DFT results

Crystal, System, Functional, Remark, Distance from Ru to C (the 4 nearest C) [Å], Stretching force constant between Ru and C (the 4 nearest C) [eV/Å²]
β-SiC, "ruthenium substitutional on silicon, zero net charge", DFT (PBEsol), "from a small supercell, whose images affect the defect strongly", 1.98, 10.5